DFT results

* orthorhombic HfO$_{2}$ (Pca2$_{1}$), Si on the Hf site, charge -1, spin 1/2, about C1 symmetry, nucleus: O with 3 Hf at 2.08 to 2.14 Å, 2.6 Å from the atom with the most spin: DD-PBE0 on HSE06 geometries (remark: the electron may be partly the host's own) isotropic hyperfine parameter a for ¹⁷O -49.0 MHz, ¹⁷O axial hyperfine parameter b with A∥ = a + 2b -5.10 MHz, oxygen-17 quadrupole coupling constant (QCC) -1.22 MHz, spin density integrated over the atom's Voronoi cell 0.051 electrons
* alpha-quartz SiO$_{2}$, F interstitial defect, charge 0, spin 1/2, about C1 symmetry, nucleus: O with 2 Si at 1.68 to 2.04 Å, with the most spin: PBEsol on HSE06 geometries isotropic hyperfine parameter a for ¹⁷O -28.1 MHz, ¹⁷O axial hyperfine parameter b with A∥ = a + 2b -102 MHz, oxygen-17 quadrupole coupling constant (QCC) -9.55 MHz, spin density integrated over the atom's Voronoi cell 0.665 electrons
* theta-Al$_{2}$O$_{3}$, Al vacancy, charge -1, spin 1, on the Al site with 4 O at a mean 1.77 Å, about C2h symmetry, nucleus: O with 2 Al at 1.89 Å, with the most spin, mean of 2 alike: PBEsol on HSE06 geometries isotropic hyperfine parameter a for ¹⁷O -15.3 MHz, ¹⁷O axial hyperfine parameter b with A∥ = a + 2b -53.5 MHz, oxygen-17 quadrupole coupling constant (QCC) -11.8 MHz, spin density integrated over the atom's Voronoi cell 0.725 electrons